formula	space group	system	method	remark	isotropic hyperfine constant a_iso of vanadium-51 [MHz]	⁵¹V anisotropic hyperfine coupling constant b (A∥ = A_iso + 2b) [MHz]
4H-SiC	P6_3mc	C-site S neighboring Si-site vanadium, 4H polytype, charge 0, spin 3/2, on the quasi-cubic site of C and the quasi-cubic site of Si, about Cs symmetry, nucleus: V with 4 C at 2.02 to 2.49 Å and 1 S at 2.30 Å, part of the defect and with the most spin	r2SCAN on HSE06 geometries	transition-metal guests' couplings missed their lab check; the orbital term is left out, and may be large	-35.5	-7.23